| Crystal | Space group | Method | Calculated Eg (direct) [eV] |
|---|---|---|---|
| CaMg2Ga2N4 | #8 | HSE06 hybrid DFT | 2.87 |
| CrTeI | #216 | HSE06 hybrid DFT | 1.60 |